Compound  Symmetry  System  Method  Remark  Result
bismuth-IV  Cmce  biaxial ε_∥ = +1%, (001) plane  PBE  -  average DOS within approximately ±0.2 eV of the Fermi level 0.528 states/eV per atom; total energy per atom referenced to zero strain 1.172 meV/atom; ⟨σ_∥⟩ (tension positive) 0.649 GPa
H3AlO3  P212121  -  LDA  -  electron band mass 0.43 m_0
PbMo3C2Ge2  Cmm2  -  PBE  -  ΔH_f 0.7 eV atom⁻¹
tin hafnium fluoride (Sn3HfF10)  Pmmm  pressurized to 3 GPa  PBE  -  atomic volume 14 Å³/atom
BaCu2Se2  I4/mmm  -  r2SCAN  -  ΔH_f -1.0 eV atom⁻¹
potassium lithium niobium sulfide (KLiNb2S6)  R32  -  PBEsol  -  calculated density 3.434 g cm⁻³; average nearest-neighbor distance ⟨d_NN⟩ 2.473 Å; unit-cell edge length a 6.591 Å; c 16.35 Å; average nearest-neighbor distance at the 2-coordinate S site 2.421 Å
barium titanium ruthenium oxide (Ba2TiRuO6)  P4/mmm  -  LDA  -  lowest optical-branch frequency at the BZ center (negative for an imaginary mode) 107.5 cm-1
SnSi5C4Ge2  P3m1  -  vdW-DF-cx  -  calculated VBM–CBM gap 0.0 eV
YScTa2Ga4As4  C222  -  PBEsol  -  unit-cell edge length a 8.833 Å; b 9.059 Å; c 5.153 Å; calculated density 8.652 g cm⁻³; average nearest-neighbor distance ⟨d_NN⟩ 2.686 Å; shortest bond length from Y to its first coordination sphere 2.764 Å
cubic antiperovskite Ca3NP  -  -  r2SCAN  -  calculated VBM–CBM gap 1.1 eV
AlF3  Pm-3m  +3% uniaxial strain along [001], other dimensions held  PBEsol  without LO-TO splitting  highest-frequency Γ mode without LO–TO splitting 656 cm-1
europium iron cobalt carbide (EuFeCo3C)  P6/mmm  -  PBE+U  -  atomic volume 13 Å³/atom
Li3Te4TaO12  P1  biaxial ε_∥ = -1.5%, (001) plane  HSE06@PBE  -  calculated smallest direct gap 4.341 eV
Al4Bi2AsSb  P-42m  -  PBEsol  -  K_0 52 GPa
tantalum niobium nitride (TaNbN2)  P-6m2  -  PET-MAD-S 1.6 (machine-learned potential)  -  atomic volume 11 Å³/atom
HfZrO4 (HZO)  Pc  biaxial ε_∥ = +1%, (100) plane  r2SCAN  -  harmonic mean of the directional hole effective masses 2.916 m_0
HfPtS4  P2/m  +1% biaxial strain in the (100) plane  GW (G0W0 from PBE)  doubtful: the step to a band edge, which was taken from another method's bands, may not hold here  calculated smallest direct gap 1.481 eV
AsMn2SbO6  R3m  -  PBE  -  ΔH_f -1.4 eV atom⁻¹
PbMgI4  R-3m  -  r2SCAN  -  calculated smallest direct gap 2.241 eV
tungsten molybdenum selenide (W3MoSe8)  Pmm2  (010) biaxial strain, ε_∥ = +4.5%, ε_⊥ = 0  PBE+D3(BJ)  -  calculated VBM–CBM gap 0.5 eV
silver zinc silicide (Ag3Zn3Si2)  Pmm2  -  PET-OMat-S (machine-learned potential)  doubtful: it relaxed to a cell whose proportions differ from the given one's by over 8%; without LO-TO splitting  highest-frequency Γ mode without LO–TO splitting 216 cm-1
NaLaAlTaO6  F-43m  -  CHGNet 0.3.0 (machine-learned potential)  -  K_0 173 GPa
Ta2VC3  P-3m1  -  PBEsol  -  calculated VBM–CBM gap 0.0 eV
cubic perovskite potassium tin iodide  Pm-3m  pressurized to 6 GPa  r2SCAN  doubtful: the k-mesh, or the interpolation on it, may be too coarse; without LO-TO splitting  highest-frequency Γ mode without LO–TO splitting 137 cm-1